{"compound": "W2Mo2CH2", "space_group": "Pbam", "method": "r2SCAN", "shear modulus G [GPa]": 185, "Young's modulus (Y) [GPa]": 463}